When Sr₃Si₅ in P-62m, hexagonal is calculated with HSE06 hybrid DFT, the ΔEf is -0.37 eV/atom.
We ran BLYP on VPd₂ in Cmcm, orthorhombic (remark: doubtful: it includes the strain energy of another functional's geometry) and found that its ΔEf is -0.17 eV/atom.